Simulation summary

Co6Fe3Pr2Si9 (space group I4/mmm)
functional: r²SCAN
G: 112 GPa
modulus of elasticity: 277 GPa

Ru2TiSi (space group Fm-3m)
functional: r²SCAN+rVV10
G: 153 GPa
modulus of elasticity: 387 GPa